Calculated properties

tetragonal Ga4Sr (I4/mmm) was studied in LDA, where its DOS near EF (about ±0.2 eV) equals 0.217 states/eV per atom. Within r2SCAN+D3(BJ), orthorhombic AgNb5 (Cmmm) (+1.5% uniaxial strain along [100]) is found to have a computed band gap of 0.00 eV. hexagonal SrO (P63/mmc) was studied in r2SCAN, where its ρ equals 5.056 g/cm3, its average nearest-neighbor distance equals 2.575 Å, its lattice constant a equals 3.555 Å, its c equals 6.219 Å and its average distance between Sr and its 6 nearest neighbours equals 2.575 Å. Measurements on SrO (rock-salt, Fm-3m) find a density of 5.1 g/cm³. orthorhombic CdCa2O3 (Immm) was studied in OFR2, where its direction-averaged hole mass mh (harmonic mean) equals 1.141 m_0. Within r2SCAN+rVV10, orthorhombic AlLa2Si2 (Immm) is found to have an atomic volume of 23.4 Å3/atom. Within HSE06, tetragonal Cd2K3Cl7 (I4/mmm) is found to have an atomic volume of 29.5 Å3/atom. hexagonal Au2B (P63/mmc) was studied in AM05, where its wavenumber of the lowest-lying optical phonon at the Brillouin zone centre (negative if imaginary) equals 41.57 cm⁻¹. Within PBEsol, cubic Pt3Cr (Pm-3m) (on the lattice of CrAu3) (remark: without LO-TO splitting) is found to have a highest optical phonon frequency at Γ of 135 cm⁻¹.